DFT results

HSE06 run on KBeAs (P-6m2), on the lattice of KBeP (remark: without LO-TO splitting) finished: highest zone-center phonon = 645 cm-1
r2SCAN run on orthorhombic AgC2N3 (Pnma), (001)-plane biaxial strain: +2%, cell clamped out of plane finished: mean distance to the nearest neighbour = 1.338 Å, shortest distance from C to its first shell of neighbours = 1.167 Å, longest distance from C to its first shell of neighbours = 1.287 Å
PBEsol run on YSeF (P-6m2) finished: electron effective mass = 0.27 m_e
N12 run on trigonal tin silicide (SnSi2) (P3m1), (0001)-plane biaxial strain: +3.6%, cell clamped out of plane finished: energy relative to the unstrained cell = 31.71 meV/atom, mean in-plane stress, positive in tension = 5.485 GPa
r2SCAN run on tetragonal scandium indium aluminum nitride (Sc2InAlN4) (P4mm) finished: hole mass (harmonic mean over directions) = 0.621 m_e
PBEsol run on rhombohedral indium gallium aluminum nitride (InGaAl2N4) (R3m) finished: volume = 11.9 Å³/atom
r2SCAN run on trigonal calcium strontium niobium oxide (Ca3SrNb2O9) (P-3m1) finished: formation energy = -3.04 eV/atom
PBEsol run on SrAgIn2Ge (I4mm) finished: formation energy = -0.38 eV/atom